Calculated properties

| compound | symmetry | functional | result |
|---|---|---|---|
| PdNdSb₂ | P4/nmm | r2SCAN meta-GGA | partial DOS of Nd 5d states at EF per eV and Nd atom 0.68; partial DOS of Pd 4d states at EF per eV and Pd atom 0.50; partial DOS of Sb 5s states at EF per eV and Sb atom 0.030; partial DOS of Sb 5p states at EF per eV and Sb atom 0.54 |
| Cu₉Zr₂Y | R3̄m | r2SCAN meta-GGA | partial DOS of Y 4d states at EF per eV and Y atom 1.18; partial DOS of Zr 4d states at EF per eV and Zr atom 1.48; partial DOS of Cu 3d states at EF per eV and Cu atom 0.18 |
| ordered Ta₀.₅Nb₀.₅PdB | Amm2 | r2SCAN meta-GGA | partial DOS of Ta 5d states at EF per eV and Ta atom 0.68; partial DOS of Nb 4d states at EF per eV and Nb atom 0.83; partial DOS of Pd 4d states at EF per eV and Pd atom 0.26; partial DOS of B 2p states at EF per eV and B atom 0.074 |
| YScAl2 | P4/mmm | r2SCAN meta-GGA | partial DOS of Y 4d states at EF per eV and Y atom 0.50; partial DOS of Sc 3d states at EF per eV and Sc atom 0.53; partial DOS of Al 3p states at EF per eV and Al atom 0.15 |